Compound, Case, Functional, Result
gaseous GeBr2⁺, "doublet, cation of: dibromogermylene", ωB97X-D3(BJ), Ge-Br distance (center to ligand) 2.217 Å; Br-Ge-Br angle 121 degrees
gaseous GeBrI2, name: bromodiiodogermyl radical, ωB97X-D3(BJ), Ge-Br distance 2.299 Å; Ge-I distance (center to ligand) 2.490 Å; smallest Br-Ge-I angle 108 degrees; largest Br-Ge-I angle 109 degrees; I-Ge-I angle 110 degrees